Relaxed structures from a DFT study of interstitial Be at the threading screw (c-type) dislocation in AlN (P63mc)

They can include metastable forms and reference structures, such as a clean host or a free molecule. Learned potentials proposed many of the starting structures, and made any amorphous part.

The defect in the dipole's cell (Al336BeN336), relaxed in r2SCAN:
673
Lattice="17.0646 -18.8737 2.4891 20.2065 18.8737 -2.4891 0 0 9.9566" pbc="T T T"
N 26.656 11.673 -1.413
N 17.385 11.685 -1.312
N 15.848 14.362 -1.274
N 20.475 11.689 -1.191
N 23.569 11.687 -1.226
N 18.935 14.401 -1.07
Al 14.232 9.908 -1.017
N 22.033 14.397 -1.031
Al 26.678 9.871 -0.871
Al 15.797 7.235 -0.822
Al 17.356 9.891 -0.756
Al 15.805 12.56 -0.803
N 20.483 17.1 -0.77
Al 25.115 7.184 -0.748
Al 23.569 9.882 -0.685
Al 25.135 12.572 -0.667
Al 17.335 4.512 -0.56
Al 18.897 7.194 -0.646
Al 22.006 7.187 -0.622
Al 20.461 9.884 -0.645
Al 18.918 12.58 -0.603
Al 22.027 12.578 -0.56
Al 20.44 4.5 -0.473
Al 23.558 4.491 -0.53
Al 17.369 15.268 -0.464
Al 20.483 15.271 -0.363
Al 21.987 1.809 -0.239
N 34.397 1.798 -0.23
N 4.922 4.513 -0.107
N 31.261 1.862 -0.008
Al 1.823 0.885 0.104
Al 4.916 0.887 0.097
N 7.985 4.632 0.094
Al 14.095 -0.919 0.191
Al 26.48 -0.921 0.204
Al 35.981 0.879 0.162
N 9.339 2.093 0.177
N 32.838 4.509 0.214
Al 7.954 0.933 0.252
Al 32.788 0.898 0.295
N 9.6 7.23 0.397
Al 15.753 -3.581 0.484
Al 25.054 -3.595 0.484
Al 6.464 3.605 0.481
N 11.159 9.924 0.54
N 11.067 -4.512 0.599
N 11.159 4.528 0.585
N 29.787 -4.497 0.681
Al 29.61 -1.309 0.693
Al 11.064 1.511 0.673
N 29.709 4.49 0.674
Al 12.659 -3.532 0.821
Al 7.983 6.366 0.803
N 12.708 7.229 0.758
Al 26.595 -6.331 0.871
Al 28.081 -3.774 0.88
Al 31.313 3.509 0.893
Al 9.452 3.791 0.882
N 28.189 7.181 0.879
N 14.261 9.925 0.885
N 12.867 1.98 1.032
N 26.64 9.869 1.029
N 7.992 -4.492 1.061
N 26.606 4.491 1.121
N 14.274 4.571 1.094
N 15.812 7.227 1.078
N 25.079 7.185 1.148
N 17.37 9.901 1.142
N 15.834 12.598 1.091
Al 11.133 -6.295 1.178
N 31.375 -1.857 1.191
N 9.577 -1.735 1.231
Al 11.118 6.327 1.164
N 23.549 9.891 1.215
N 25.107 12.59 1.235
Al 9.577 -9.003 1.319
Al 29.744 -6.273 1.283
N 28.153 1.768 1.298
N 17.332 4.484 1.34
Al 29.782 6.266 1.275
N 18.897 7.186 1.254
N 21.991 7.183 1.279
Al 12.673 9.023 1.317
N 20.459 9.89 1.254
N 18.931 12.597 1.296
N 22.019 12.595 1.339
N 4.923 -4.482 1.357
N 20.427 4.478 1.428
N 23.525 4.479 1.372
N 17.413 15.299 1.43
Al 9.575 -3.619 1.514
N 6.451 -1.776 1.535
N 25.024 1.788 1.543
Al 28.227 8.969 1.467
Al 14.231 11.715 1.484
N 20.492 15.296 1.535
Al 8.027 -6.307 1.555
N 15.75 1.758 1.573
Al 28.196 3.619 1.584
Al 12.697 3.698 1.555
Al 26.658 6.296 1.635
Al 14.231 6.361 1.574
Al 15.787 9.021 1.626
Al 31.334 -3.608 1.67
N 3.378 -1.774 1.683
N 34.419 -1.759 1.685
N 18.852 1.776 1.658
N 21.949 1.778 1.66
Al 25.111 8.978 1.72
Al 26.666 11.643 1.671
Al 17.327 6.306 1.812
Al 18.899 8.988 1.805
Al 22.008 8.984 1.839
Al 17.362 11.684 1.764
Al 15.825 14.369 1.778
Al 6.488 -3.611 1.924
Al 15.759 3.616 1.91
Al 25.09 3.612 1.948
Al 20.439 6.294 1.91
Al 23.549 6.293 1.857
Al 20.469 11.677 1.885
Al 23.573 11.676 1.852
N 17.269 -0.925 1.978
N 20.367 -0.919 1.959
N 23.418 -0.926 1.971
N 26.33 -0.919 2.041
N 1.815 0.923 2.004
N 4.918 0.932 2.002
Al 18.936 14.366 2.01
Al 22.038 14.369 2.047
Al 3.383 -3.604 2.09
N 14.071 -0.973 2.11
N 7.958 0.946 2.117
N 35.96 0.925 2.057
Al 18.867 3.607 2.067
Al 21.977 3.604 2.077
N 18.847 -3.612 2.244
Al 7.899 -0.882 2.228
Al 10.677 -0.704 2.208
Al 26.51 0.898 2.199
N 32.744 0.947 2.224
Al 14.118 0.953 2.182
N 18.876 -14.377 2.336
N 21.954 -3.616 2.255
Al 4.918 -0.909 2.346
Al 32.79 -0.949 2.33
N 29.136 -0.72 2.305
Al 17.291 0.915 2.326
Al 23.489 0.912 2.326
Be 29.063 0.858 2.256
Al 20.516 17.063 2.304
N 15.752 -14.382 2.431
N 20.415 -6.299 2.425
N 15.736 -3.619 2.38
N 25.062 -3.623 2.393
Al 1.83 -0.91 2.393
Al 35.989 -0.912 2.405
Al 20.398 0.913 2.351
N 10.982 1.014 2.439
N 6.481 3.63 2.386
N 17.315 -11.694 2.513
N 20.427 -11.679 2.481
N 18.868 -8.994 2.512
N 21.975 -8.977 2.543
N 17.307 -6.304 2.482
N 23.53 -6.306 2.516
N 23.524 -11.636 2.6
N 15.763 -9.008 2.628
Al 18.827 -1.782 2.65
N 14.202 -11.684 2.692
N 25.096 -8.983 2.725
N 14.202 -6.345 2.685
N 12.631 -3.684 2.726
N 28.153 -3.686 2.737
Al 15.716 -1.768 2.717
Al 21.9 -1.785 2.657
Al 3.368 1.784 2.683
N 9.556 3.713 2.74
N 8.029 6.343 2.703
N 26.638 -6.315 2.773
Al 27.791 -1.864 2.768
Al 24.902 -1.789 2.759
Al 6.448 1.793 2.777
Al 34.393 1.755 2.813
N 31.26 3.631 2.804
Al 17.326 -15.298 2.884
Al 20.431 -15.292 2.859
N 12.642 -9.002 2.883
Al 20.401 -4.483 2.896
Al 14.213 -15.307 3.049
Al 18.878 -12.599 3.033
N 11.077 -11.689 2.993
Al 17.309 -4.484 2.956
Al 23.497 -4.491 2.972
Al 9.496 1.867 3.042
Al 4.914 4.492 2.968
Al 15.775 -12.605 3.136
Al 21.974 -12.581 3.077
Al 17.329 -9.905 3.14
Al 20.422 -9.888 3.101
Al 18.869 -7.189 3.061
Al 21.962 -7.178 3.084
N 11.086 -6.312 3.078
N 11.159 6.301 3.064
Al 23.512 -9.861 3.215
N 9.537 -9 3.217
Al 15.783 -7.213 3.187
N 29.791 -6.225 3.187
Al 14.233 -4.545 3.17
Al 26.585 -4.513 3.25
Al 7.98 4.539 3.225
Al 32.875 4.495 3.25
N 29.735 6.285 3.179
N 12.709 9.001 3.217
Al 14.229 -9.902 3.323
Al 25.061 -7.187 3.264
Al 12.718 -1.963 3.316
Al 31.313 1.87 3.316
Al 12.672 -12.597 3.379
N 9.434 -3.726 3.382
N 28.196 8.977 3.367
N 14.266 11.712 3.382
Al 26.636 -9.852 3.467
Al 12.678 -7.214 3.474
N 7.967 -6.335 3.455
N 12.663 3.539 3.452
N 28.068 3.719 3.459
N 14.244 6.291 3.469
N 26.606 6.327 3.537
Al 9.567 7.217 3.467
N 15.806 8.997 3.525
Al 11.124 -9.91 3.621
Al 28.192 -7.151 3.577
N 31.406 -3.502 3.587
N 25.087 8.989 3.62
Al 11.125 9.923 3.617
N 26.648 11.661 3.571
Al 11.104 -4.526 3.666
Al 11.074 4.519 3.683
Al 29.746 4.496 3.745
N 17.341 6.28 3.711
N 18.912 8.977 3.705
N 22.005 8.981 3.74
N 17.389 11.677 3.66
N 15.883 14.367 3.668
Al 9.573 -7.221 3.838
Al 29.747 -4.419 3.767
N 6.448 -3.576 3.834
N 10.968 -1.359 3.803
N 29.511 1.265 3.803
N 15.774 3.573 3.801
N 20.44 6.276 3.81
N 23.532 6.278 3.76
Al 12.661 7.216 3.847
N 20.478 11.684 3.786
N 23.567 11.692 3.752
N 25.06 3.58 3.861
Al 28.218 7.19 3.949
N 18.958 14.383 3.91
N 22.045 14.395 3.947
N 3.368 -3.575 3.99
N 18.871 3.58 3.966
N 21.967 3.577 3.977
Al 14.224 9.912 3.962
N 7.922 -0.861 4.075
Al 29.49 -0.642 4.101
N 14.107 0.871 4.096
N 26.498 0.867 4.066
Al 14.189 4.503 4.147
Al 26.67 9.867 4.112
Al 7.982 -4.601 4.178
Al 9.298 -2.058 4.204
N 4.911 -0.873 4.244
N 17.286 0.881 4.219
N 23.479 0.877 4.229
Al 27.883 2.048 4.247
Al 26.602 4.588 4.234
Al 15.771 7.207 4.155
Al 25.09 7.213 4.233
Al 17.349 9.881 4.22
Al 15.817 12.561 4.16
N 20.54 17.096 4.205
N 1.846 -0.876 4.29
N 36.054 -0.869 4.294
N 33.013 -0.843 4.254
N 20.396 0.883 4.251
Al 12.435 1.773 4.25
Al 18.883 7.189 4.33
Al 20.457 9.881 4.333
Al 23.561 9.89 4.294
Al 25.135 12.575 4.312
Al 4.926 -4.509 4.436
Al 17.302 4.503 4.415
Al 21.993 7.191 4.358
Al 18.923 12.569 4.378
Al 22.028 12.578 4.419
N 18.859 -1.813 4.548
Al 20.42 4.5 4.505
Al 23.527 4.502 4.452
Al 17.403 15.253 4.51
N 15.785 -1.825 4.612
N 21.949 -1.814 4.557
N 3.403 1.814 4.583
Al 15.688 1.811 4.592
Al 20.499 15.267 4.612
Al 6.457 -1.808 4.674
N 25.036 -1.812 4.658
N 28.111 -1.78 4.695
Al 31.534 -1.818 4.682
Al 34.52 -1.815 4.728
N 6.536 1.817 4.679
Al 18.838 1.813 4.729
Al 21.946 1.813 4.742
Al 25.027 1.811 4.668
N 34.481 1.83 4.707
N 17.319 -15.266 4.784
N 20.436 -15.26 4.76
N 20.418 -4.503 4.796
Al 3.387 -1.81 4.768
N 14.192 -15.272 4.944
N 18.88 -12.58 4.933
N 17.314 -4.513 4.855
N 23.537 -4.504 4.873
N 9.714 1.87 4.9
N 4.949 4.505 4.87
N 15.761 -12.586 5.035
N 21.991 -12.564 4.979
N 17.326 -9.904 5.04
N 20.433 -9.883 5.002
N 18.873 -7.2 4.961
N 21.985 -7.186 4.985
Al 20.401 -0.88 5.043
N 23.544 -9.862 5.115
N 15.781 -7.238 5.086
N 14.258 -4.625 5.065
N 26.677 -4.479 5.142
N 12.908 -2.084 5.149
Al 17.322 -0.879 5.052
Al 23.481 -0.873 5.077
Al 26.59 -0.87 5.128
Al 1.849 0.886 5.081
Al 4.957 0.884 5.085
Al 36.03 0.886 5.129
N 8.064 4.529 5.116
N 32.911 4.588 5.146
Al 17.324 -17.095 5.196
N 14.207 -9.895 5.222
N 25.108 -7.181 5.161
Al 14.292 -0.923 5.219
Al 8.146 0.928 5.181
N 31.532 2.02 5.161
N 12.646 -12.567 5.272
Al 18.868 -3.58 5.324
Al 21.965 -3.581 5.331
Al 32.984 0.919 5.303
Al 18.88 -14.397 5.413
N 26.672 -9.862 5.366
N 12.648 -7.221 5.376
Al 15.778 -3.598 5.445
N 9.612 7.215 5.365
Al 15.771 -14.407 5.507
N 11.092 -9.905 5.522
N 28.239 -7.162 5.474
Al 20.421 -6.279 5.504
Al 25.063 -3.576 5.476
Al 6.488 3.589 5.475
N 11.156 9.907 5.517
Al 17.331 -11.705 5.59
Al 20.427 -11.687 5.559
Al 18.877 -8.99 5.59
Al 21.972 -8.973 5.624
Al 17.33 -6.292 5.556
Al 23.523 -6.276 5.6
N 11.09 -4.518 5.564
N 11.179 4.521 5.576
N 29.731 4.473 5.646
Al 23.515 -11.658 5.687
Al 15.791 -9.015 5.707
N 9.543 -7.214 5.739
N 29.817 -4.413 5.668
Al 11.187 -1.496 5.651
Al 29.822 1.5 5.73
N 12.704 7.213 5.744
Al 14.23 -11.696 5.764
Al 25.08 -8.968 5.803
Al 14.263 -6.358 5.779
Al 26.636 -6.263 5.842
Al 28.172 -3.461 5.813
Al 9.585 3.543 5.802
Al 8.023 6.309 5.774
Al 12.795 -3.78 5.856
Al 31.449 3.727 5.914
N 28.19 7.19 5.85
N 14.261 9.904 5.861
Al 12.678 -9.01 5.961
N 9.385 -1.968 6.016
N 14.261 4.501 6.03
N 26.651 9.89 6.011
Al 11.125 -11.699 6.078
Al 11.132 -6.315 6.144
N 7.98 -4.56 6.081
N 27.999 1.935 6.06
N 26.603 4.54 6.138
N 15.806 7.202 6.05
N 25.079 7.203 6.134
N 17.375 9.877 6.118
N 15.861 12.542 6.058
Al 29.735 -6.229 6.248
N 12.674 1.748 6.195
Al 11.115 6.304 6.154
Al 29.781 6.276 6.247
N 18.901 7.179 6.231
N 20.463 9.888 6.234
N 23.552 9.899 6.194
N 25.119 12.602 6.211
Al 9.578 -9.007 6.295
N 4.926 -4.476 6.335
N 17.334 4.485 6.318
N 21.995 7.181 6.259
Al 12.674 9.008 6.295
N 18.935 12.589 6.278
N 22.024 12.598 6.319
N 20.434 4.474 6.406
N 23.533 4.469 6.352
Al 28.234 8.98 6.446
N 17.406 15.284 6.414
Al 9.555 -3.686 6.539
N 15.8 1.785 6.497
Al 12.676 3.63 6.483
Al 14.225 6.314 6.527
Al 14.238 11.691 6.452
N 20.496 15.296 6.511
Al 8.022 -6.349 6.558
N 31.641 -1.822 6.558
N 34.586 -1.792 6.626
N 6.506 -1.747 6.57
N 25.094 1.739 6.571
N 18.875 1.777 6.631
N 21.978 1.769 6.644
Al 28.176 3.657 6.602
Al 26.657 6.329 6.637
Al 15.786 9.001 6.599
Al 26.689 11.677 6.649
Al 31.387 -3.666 6.694
N 3.409 -1.77 6.668
Al 25.116 8.995 6.703
Al 17.375 11.654 6.745
Al 17.33 6.303 6.79
Al 23.555 6.29 6.836
Al 18.905 8.979 6.784
Al 22.013 8.985 6.817
Al 23.582 11.684 6.83
Al 15.867 14.278 6.786
Al 6.496 -3.606 6.904
N 20.418 -0.921 6.941
Al 15.767 3.619 6.887
Al 25.103 3.597 6.928
Al 20.444 6.291 6.889
Al 20.476 11.676 6.865
N 17.323 -0.925 6.957
N 23.529 -0.929 6.966
N 1.851 0.924 6.983
N 4.967 0.934 6.981
N 36.024 0.924 7.037
Al 18.875 3.607 7.042
Al 18.941 14.365 6.987
Al 22.045 14.373 7.025
N 17.36 -17.058 7.094
Al 3.393 -3.602 7.073
N 26.746 -0.985 7.063
N 14.288 -0.934 7.083
N 8.171 0.983 7.102
Al 21.987 3.599 7.059
N 18.868 -3.612 7.224
N 21.977 -3.616 7.229
Al 8.136 -0.944 7.175
Al 30.402 -0.669 7.234
Al 11.565 0.728 7.176
Al 14.348 0.894 7.192
Al 26.729 0.931 7.186
N 32.97 0.919 7.175
N 18.894 -14.374 7.314
Al 4.964 -0.906 7.33
Al 17.333 0.916 7.3
Al 20.424 0.912 7.332
Al 23.537 0.909 7.318
Al 20.514 17.06 7.29
N 15.781 -14.368 7.407
N 20.425 -6.3 7.404
N 15.762 -3.621 7.351
N 25.095 -3.625 7.367
N 11.271 -0.989 7.41
Al 1.868 -0.908 7.376
Al 33.142 -0.908 7.361
Al 36.079 -0.913 7.393
N 6.505 3.626 7.371
N 17.328 -11.687 7.491
N 20.44 -11.681 7.46
N 18.876 -8.993 7.49
N 21.986 -8.984 7.523
N 17.318 -6.305 7.457
N 23.54 -6.299 7.499
N 29.939 1.023 7.488
N 23.55 -11.666 7.583
N 15.771 -8.999 7.607
Al 18.868 -1.782 7.631
Al 21.965 -1.785 7.633
N 14.222 -11.659 7.664
N 25.103 -8.987 7.7
N 14.219 -6.331 7.679
N 26.657 -6.316 7.731
N 12.69 -3.698 7.713
N 28.223 -3.638 7.734
Al 15.795 -1.785 7.739
Al 25.094 -1.776 7.691
Al 3.4 1.786 7.658
Al 6.522 1.775 7.712
N 9.614 3.695 7.708
N 8.041 6.351 7.666
Al 20.45 -15.292 7.837
Al 34.481 1.782 7.825
N 31.35 3.694 7.775
Al 17.347 -15.293 7.862
N 12.645 -8.994 7.862
Al 17.326 -4.488 7.93
Al 20.419 -4.481 7.874
Al 4.928 4.485 7.95
Al 14.251 -15.283 8.012
Al 18.888 -12.597 8.011
N 11.088 -11.683 7.981
Al 18.877 -7.189 8.039
N 11.091 -6.286 8.045
Al 23.521 -4.477 7.956
Al 12.749 -1.852 8.011
Al 15.788 -12.593 8.111
Al 21.987 -12.589 8.059
Al 17.336 -9.9 8.12
Al 20.43 -9.889 8.08
Al 21.972 -7.18 8.063
Al 31.425 1.861 8.117
N 11.163 6.32 8.055
N 29.739 6.263 8.146
Al 23.526 -9.877 8.191
N 9.542 -8.983 8.196
Al 15.794 -7.207 8.174
Al 25.074 -7.186 8.231
N 29.781 -6.277 8.151
Al 14.263 -4.528 8.197
Al 26.618 -4.508 8.181
Al 8.01 4.552 8.155
N 12.713 9.007 8.195
Al 14.239 -9.885 8.303
Al 28.168 -1.913 8.317
Al 9.524 1.973 8.299
Al 32.922 4.513 8.278
N 28.2 8.966 8.345
Al 12.71 -12.551 8.363
Al 26.636 -9.869 8.443
Al 12.682 -7.203 8.448
N 9.587 -3.522 8.437
N 12.817 3.737 8.354
N 14.286 6.344 8.429
N 14.271 11.696 8.356
N 8.007 -6.277 8.453
N 31.452 -3.754 8.544
N 28.204 3.513 8.5
N 26.645 6.269 8.53
Al 9.568 7.218 8.451
N 15.82 9.01 8.501
Al 11.127 -9.898 8.603
Al 28.186 -7.172 8.556
Al 11.145 4.532 8.642
N 25.101 8.975 8.6
Al 11.123 9.909 8.596
Al 11.175 -4.505 8.663
Al 29.769 -4.504 8.75
Al 29.815 4.475 8.738
N 17.356 6.288 8.693
N 23.546 6.268 8.734
N 18.917 8.981 8.685
N 22.01 8.979 8.717
Al 9.59 -7.201 8.829
N 6.478 -3.562 8.794
N 29.911 -1.337 8.804
N 11.28 1.378 8.777
N 15.807 3.585 8.798
N 25.091 3.559 8.82
N 20.451 6.276 8.788
Al 12.679 7.227 8.814
N 18.894 3.579 8.942
Al 28.234 7.175 8.938
N 3.384 -3.574 8.971
N 14.328 0.873 9.041
N 21.989 3.574 8.957
Al 8.064 -4.491 9.135
N 8.145 -0.859 9.09
N 26.713 0.844 9.104
Al 14.272 4.609 9.146
Al 9.818 -1.761 9.246
N 4.964 -0.872 9.222
N 33.004 -0.885 9.204
N 17.346 0.881 9.2
N 20.429 0.882 9.23
N 23.539 0.874 9.21
Al 12.952 2.069 9.176
Al 26.678 4.483 9.194
Al 31.572 -2.035 9.304
N 1.853 -0.88 9.274
N 36.037 -0.884 9.291
Al 28.349 1.777 9.347
Al 4.954 -4.496 9.411
N 18.832 -1.811 9.53
N 21.931 -1.819 9.526
Al 6.564 -1.801 9.588
N 15.703 -1.81 9.64
N 25 -1.841 9.572
N 3.37 1.814 9.557
N 6.455 1.833 9.608
Al 15.799 1.816 9.634
Al 25.131 1.803 9.603
N 20.452 -15.259 9.737
Al 3.415 -1.808 9.739
Al 18.88 1.814 9.715
N 17.339 -15.261 9.763
N 17.289 -4.503 9.833
N 20.405 -4.502 9.774
Al 34.491 -1.821 9.75
N 14.226 -15.259 9.918
N 18.883 -12.576 9.911
N 18.862 -7.194 9.94
N 23.517 -4.509 9.855
N 12.523 -1.859 9.87
N 15.77 -12.575 10.012
N 21.995 -12.57 9.958
N 17.32 -9.892 10.019
N 20.429 -9.883 9.98
N 21.974 -7.189 9.962
Al 17.284 -0.877 10.04
Al 20.388 -0.883 10.017
Al 23.469 -0.889 10.027
N 23.536 -9.872 10.088
N 15.756 -7.205 10.071
N 25.082 -7.218 10.131
N 26.595 -4.606 10.078
N 14.177 -4.521 10.088
Al 17.362 -17.088 10.178
N 14.207 -9.883 10.201
N 27.913 -2.053 10.153
N 12.669 -12.557 10.261
N 26.668 -9.868 10.346
N 12.634 -7.208 10.345
Al 18.852 -3.579 10.301
Al 21.952 -3.581 10.309
Al 18.893 -14.393 10.392
Al 15.791 -14.393 10.485
Al 20.43 -11.687 10.538
N 11.091 -9.902 10.5
N 28.226 -7.183 10.462
Al 17.318 -6.282 10.539
Al 20.414 -6.278 10.481
Al 17.334 -11.695 10.569
Al 18.875 -8.986 10.569
Al 21.968 -8.975 10.6
Al 23.514 -6.285 10.571
Al 23.519 -11.664 10.657
Al 15.783 -8.993 10.687
N 9.545 -7.206 10.725
Al 14.242 -11.681 10.751
Al 25.068 -8.988 10.78
Al 14.222 -6.302 10.75
Al 12.676 -8.998 10.939
Al 11.127 -11.7 11.051
N 17.324 -17.066 12.078
